Computed values

Q: What does LDA give for Mn at the (10-12)[1-210] symmetric tilt grain boundary in hcp Ru (substituting for Ru, 5.84 solute atoms per nm²) (remark: the functionals differ on the solute's moment)?
A: The magnetic moment of the Mn solute is 0.00 μB.